Calculated properties

Within G0W0 from r2SCAN, BaTeS3 (#62) is found to have a computed minimum direct G0W0 band gap without excitonic effects of 3.35 eV.
Within G0W0 from r2SCAN, ZnMoO4 (#13) is found to have a computed minimum direct G0W0 band gap without excitonic effects of 3.61 eV.
Within G0W0 from r2SCAN, aragonite-type PbCO3 is found to have a computed minimum direct G0W0 band gap without excitonic effects of 5.53 eV.
orthorhombic BeSiN2 (#33) was studied in G0W0 from r2SCAN, where its computed minimum direct G0W0 band gap without excitonic effects equals 7.58 eV.
C6H5ON2Cl (#14) was studied in G0W0 from r2SCAN, where its computed minimum direct G0W0 band gap without excitonic effects equals 6.69 eV.
Within G0W0 from r2SCAN, double perovskite Cs2NaScCl6 (#225) is found to have a computed minimum direct G0W0 band gap without excitonic effects of 7.41 eV.
Within G0W0 from r2SCAN, cubic Sc2O3 (#206) is found to have a computed minimum direct G0W0 band gap without excitonic effects of 6.49 eV.
HfGe2O6 (P-31m) (gap: G0W0) was studied in G0W0 from r2SCAN, where its computed minimum direct G0W0 band gap without excitonic effects equals 6.76 eV.